Computed values

crystal, case, method, remark, "O 1s binding energy shift in the initial-state approximation, relative to the O mean in the pristine film [eV]", "O 1s binding energy shift in the initial-state approximation, relative to the same atom without the defect [eV]"
amorphous In-Ga-Zn oxide (In:Ga:Zn = 10:1:1), "O atom (bonded to 3 In and 1 Ga; 3.12 Å from the defect) at an O vacancy holding one H (charge -1; as H on metal; the missing O was bonded to 2 In and 1 Ga; nearest metals Ga at 2.0 Å, In at 2.7 Å, In at 3.0 Å, In at 3.1 Å and In at 3.4 Å)", r²SCAN, "not checked against measurements; a learned potential made the glass; it may ionize in a larger cell; metals trap two of the electrons, and in HSE06 such forms are almost never as stable as charge +1; includes a lasting rearrangement of the glass; without the cell's charged background, about 0.2 eV higher per unit of positive charge; with the core hole its sign may differ", 0.42, 0.20
amorphous InGaZnO4 of low density (4.75 g/cm³), "O atom (bonded to 2 In and 1 Ga; 3.37 Å from the defect) at interstitial H (charge +1; as a hydroxyl; nearest metals In at 2.8 Å, In at 2.8 Å, Ga at 2.8 Å, In at 2.9 Å and Ga at 2.9 Å)", r²SCAN, "not checked against measurements; a learned potential made the glass; without the cell's charged background, about 0.2 eV higher per unit of positive charge; with the core hole its sign may differ", -0.39, 0.16
amorphous In-Ga-Zn oxide (In:Ga:Zn = 1:3:2), "O atom (bonded to 2 Ga and 2 Zn; 2.07 Å from the defect) at interstitial H (charge +1; as a hydroxyl; nearest metals Zn at 2.4 Å, Zn at 2.5 Å, Ga at 2.6 Å, Zn at 2.7 Å and In at 2.7 Å)", r²SCAN, "not checked against measurements; a learned potential made the glass; without the cell's charged background, about 0.2 eV higher per unit of positive charge; with the core hole its sign may differ", 0.52, 0.24
amorphous In-Ga oxide (In:Ga = 1:1), "O atom (bonded to 1 In and 2 Ga; 3.35 Å from the defect) at interstitial H (charge +1; as a hydroxyl; nearest metals In at 2.7 Å, In at 2.7 Å, In at 2.7 Å, Ga at 3.0 Å and In at 3.3 Å)", r²SCAN, "not checked against measurements; a learned potential made the glass; without the cell's charged background, about 0.2 eV higher per unit of positive charge; with the core hole its sign may differ", 0.38, -0.02
amorphous In-Ga oxide (In:Ga = 3:1), "O atom (neighbours Ga at 1.81 Å (which has 4 O), In at 2.06 Å (5 O), In at 2.37 Å (6 O); 2.35 Å from the defect) at interstitial H (charge -1; as H on metal; nearest metals In at 1.8 Å, In at 2.0 Å, Ga at 2.8 Å, In at 3.0 Å and Ga at 3.1 Å)", r²SCAN, "not checked against measurements; a learned potential made the glass; usually not the lowest form at this charge; without the cell's charged background, about 0.2 eV higher per unit of positive charge; with the core hole its sign may differ", -0.59, -0.40
"amorphous mixed oxide of indium, gallium and zinc in the atomic proportions 4:1:1", "O atom (bonded to 3 In and 1 Ga; 2.93 Å from the defect) at an O vacancy holding one H (charge +1; as H on metal; the missing O was bonded to 3 In and 1 Zn; nearest metals In at 2.0 Å, In at 2.2 Å, Zn at 2.3 Å, In at 2.4 Å and Zn at 3.2 Å)", r²SCAN, "not checked against measurements; a learned potential made the glass; without the cell's charged background, about 0.2 eV higher per unit of positive charge; with the core hole its sign may differ", 0.31, 0.16
"amorphous mixed oxide of indium, gallium and zinc in the atomic proportions 2:1:2", "O atom (bonded to 1 In, 2 Ga and 1 Zn; 2.53 Å from the defect) at interstitial H (charge +1; as a hydroxyl; nearest metals Zn at 2.4 Å, In at 2.5 Å, Ga at 2.5 Å, Ga at 2.5 Å and Zn at 2.6 Å)", r²SCAN, "not checked against measurements; a learned potential made the glass; without the cell's charged background, about 0.2 eV higher per unit of positive charge; with the core hole its sign may differ", 0.23, 0.04
"amorphous mixed oxide of indium, gallium and zinc in the atomic proportions 2:1:1", "O atom (bonded to 1 In, 1 Ga and 1 Zn; 3.20 Å from the defect) at interstitial H (charge -1; as H on metal; nearest metals Ga at 1.6 Å, In at 2.1 Å, Ga at 2.9 Å, Ga at 3.3 Å and Ga at 3.7 Å)", r²SCAN, "not checked against measurements; a learned potential made the glass; usually not the lowest form at this charge; includes a lasting rearrangement of the glass; without the cell's charged background, about 0.2 eV higher per unit of positive charge; with the core hole its sign may differ", -0.06, -0.02
"amorphous mixed oxide of indium, gallium and zinc in the atomic proportions 3:1:2", "O atom (neighbours In at 2.10 Å (which has 6 O), In at 2.14 Å (6 O), In at 2.18 Å (6 O); 3.24 Å from the defect) at interstitial H (charge -1; as H on metal; nearest metals In at 1.8 Å, Zn at 1.8 Å, In at 2.8 Å, Zn at 2.8 Å and Zn at 3.0 Å)", r²SCAN, "not checked against measurements; a learned potential made the glass; usually not the lowest form at this charge; includes a lasting rearrangement of the glass; without the cell's charged background, about 0.2 eV higher per unit of positive charge; with the core hole its sign may differ", -0.59, -0.47
amorphous In-Ga-Zn oxide (In:Ga:Zn = 1:1:4), "O atom (bonded to 1 Ga and 3 Zn; 3.61 Å from the defect) at interstitial H (charge +1; as a hydroxyl; nearest metals In at 2.5 Å, Zn at 2.5 Å, Zn at 2.5 Å, Zn at 2.7 Å and In at 2.8 Å)", r²SCAN, "not checked against measurements; a learned potential made the glass; includes a lasting rearrangement of the glass; without the cell's charged background, about 0.2 eV higher per unit of positive charge; with the core hole its sign may differ", 0.29, 0.25
In-Zn-O in the amorphous phase (In:Zn at. ratio 1:3), "O atom (bonded to 1 In and 3 Zn; to 1 In and 4 Zn without the defect; 2.60 Å from the defect) at interstitial H (charge -1; as H on metal; nearest metals Zn at 1.6 Å, Zn at 1.7 Å, Zn at 2.6 Å, Zn at 2.6 Å and Zn at 2.8 Å)", r²SCAN, "not checked against measurements; a learned potential made the glass; usually not the lowest form at this charge; includes a lasting rearrangement of the glass; without the cell's charged background, about 0.2 eV higher per unit of positive charge; with the core hole its sign may differ", -0.44, 0.04